Computed values

At the r²SCAN+SOC level, tantalum at the niobium position (Ta_Nb) in β-W-type Nb₃In (1/24 substitution) shows an energy of substitution of 0.09 eV.